First-principles data

Q: What does r2SCAN give for a Ti dopant on an In site (TiIn) in InAs (charge +1) (remark: the host's gap nearly or wholly closes in this functional)?
A: The stretching force constant between Ti and As (the 4 nearest As) is 6.1 eV/Å².